DFT results

clean m-HfO2(001), surface O atom (bonded to 2 Hf, and to Al of the adsorbate; 0.1 Å above the adsorbate-free surface's top heavy atom; O-Hf 2.03 to 2.19 Å, O-adsorbate Al 1.83 Å) beside reacted AlEt3 (split into C4H10Al (on Hf and O) and C2H5 (on Hf)), coverage 0.95 per nm² by r²SCAN on r²SCAN+rVV10 geometries (remark: the surface is metastable, as it has a lower form; other products may be lower) -> Bader charge of O (ground state) -1.44 e, Bader charge of O (with the core hole, counting its charge) -0.85 e
Pd_5/TiO2(110) (rutile, clean surface), lowest heaped or upright form by r²SCAN+rVV10 (remark: depends on the slab's thickness) -> shortest Pd-Pd distance within the cluster 2.53 Å, shortest distance to a surface O atom 2.15 Å, net Bader charge on the cluster 0.56 e, net Hirshfeld spin moment on the cluster 2.0 μB, adhesion energy against the free cluster frozen in this shape (positive if bound) 5.24 eV
diamond cubic Si in Fd-3m, Pt on Si's site next to Te on Si's site, in its lowest form at each charge by DD-r²SCAN (remark: the spin is unsure) -> relaxation volume (charge 0) 11.1 Å³, slope of the formation energy with tensile biaxial strain in the (001) plane (charge 0, minimum over orientations) -179 meV/%, slope of the formation energy with tensile biaxial strain in the (001) plane (charge 0, maximum over orientations) -41 meV/%, slope of the formation energy with tensile strain under uniaxial stress along [110] (charge 0, minimum over orientations) -111 meV/%, slope of the formation energy with tensile strain under uniaxial stress along [110] (charge 0, maximum over orientations) 35 meV/%
clean monoclinic ZrO2(001), ordered monolayer of the amine C6H7N (R-NH2 → RNH2*, R = phenyl), 3.73 molecules per nm², 1 per cell by BEEF-vdW on rev-vdW-DF2 geometries (remark: not checked against measurements; the surface may rebuild to a lower form) -> reaction energy per molecule (from the uncoated surface and the gas, negative if favourable) -1.15 eV
reaction Si3H8* → SiH3SiH2* + SiH3* on Ru/Si-terminated CsCl-type RuSi(110) precovered with 7.2 Cl per nm², 0.97 nm² cell by r²SCAN+rVV10//rev-vdW-DF2 (remark: the same calculation in rev-vdW-DF2 missed its lab check on clean surfaces' barriers; the surface itself rearranges; the layer rearranges into a higher form than its reference, and a lower one may exist; any barrier to entering the layer is left out; only an estimate, as no saddle converged) -> energy of the transition state relative to the gas-phase reactant -1.55 eV
InN, Li_i defect, with the pure elements as reservoirs by r²SCAN with HSE06 band edges (remark: an unsure finite-size correction; a lower state may be missing; not checked against measurements) -> formation energy with Fermi level in mid gap -1.34 eV, most stable charge with Fermi level in mid gap 1 e
third intermediate in the aqueous cleavage of the Si-H bond of SiH(NH2)2-H (a cluster model of hydrogen-rich nitride or polysilazane) by water, 3 further explicit waters, in pure water, associative path; at this point: adduct by ωB97M-V/SMD//B3LYP-D4 -> Si-H Wiberg bond order (bond to the leaving group) 0.85, intrinsic atomic orbital charge on the central Si 1.27 e, intrinsic atomic orbital charge on the leaving H -0.23 e, Si-O Wiberg bond order (new bond) 0.89
reaction HCl* → Cl* + H* on Si-terminated MnP-type RhSi(011) (axes b < a < c) precovered with 8.8 Cl per nm², 1.58 nm² cell by RPBE//rev-vdW-DF2 (remark: the saddle has no imaginary mode on a rigid slab; any barrier to entering the layer is left out) -> energy of the transition state relative to the gas-phase reactant 1.20 eV